HSE06 run on ErBi2O4I (space group P4/mmm) (remark: 4f levels left out) finished: theoretical least direct gap = 2.72 eV
HSE06 run on MnO(SO4) (space group C2/c) finished: theoretical least direct gap = 2.19 eV
HSE06 run on Ba2AcRhO6 (space group C2/m) finished: theoretical least direct gap = 0.97 eV
HSE06 run on Na2NpSnS4 (space group P2/m) finished: theoretical least direct gap = 1.28 eV